Calculated properties

According to HSE06 on r2SCAN geometries, an O atom (bonded to 1 In and 2 Ga; 3.02 Å from the defect) at an O vacancy (charge +2; the missing O was bonded to 2 In and 1 Ga; nearest metals In at 2.3 Å, In at 2.5 Å, Ga at 3.0 Å, In at 3.2 Å and Ga at 3.4 Å) in am-InGaZnO4 (remark: such values missed their lab check; a learned potential made the glass) has a ¹⁷O quadrupolar coupling constant C_Q of 5.83 MHz.